Computed values

β-Si3N4(0001) at surface densities of 6.0 Cl nm⁻² and 6.0 NH nm⁻², etch step (*N)2(*NH)SiCl + H2O(g) → (*N)2SiCl(OH)···*NH2 (H2O adding across the Si-N back bond (to *NH)), 1.50 nm² cell
functional: HSE06-D3(BJ)//r²SCAN+rVV10 with a ωB97M-V cluster correction
remark: r2SCAN+rVV10 missed its lab check on barriers; other bonds change too; the product isn't quite the equation's
reverse activation energy: 1.57 eV

W2C [P-31m], N bound to the W vacancy, N next to 5 W and 2 C, including the vacancy's formation, N taken from NH3 with release of H2, removed W referred to the pure element
functional: r2SCAN
remark: not checked against measurements
solution energy without ZPE correction: 2.35 eV
solution energy E_sol including zero-point energy: 1.93 eV

θ-Al2O3, point defect N(O), charge +2, at a 3-fold site of O, C1 symmetry, atom: the defect's N, with 1 O and 2 Al as neighbours
functional: r2SCAN
maximum eigenvalue of the atom's 3×3 on-site Hessian block (all other atoms frozen): 34.0 eV/Å²
self-force constant along the middle principal axis with the rest of the lattice frozen: 21.2 eV/Å²
self-force constant along the softest principal axis with the rest of the lattice frozen: 7.95 eV/Å²

2×1 reconstruction of Ge(100) with one H at each end of every dimer, ordered monolayer of the alkene C13H26O (Ge-H* + R-CH=CH2 → Ge-CH2CH2R*, R = 11-hydroxyundecyl), 3.13 molecules per nm², 1 per cell
functional: rev-vdW-DF2
number of gauche defects in the tails: 0 per cell
average number of bonds anchoring the adsorbate to the surface: 1 per molecule
adsorbate carbon to surface germanium bond length: 2.01 angstrom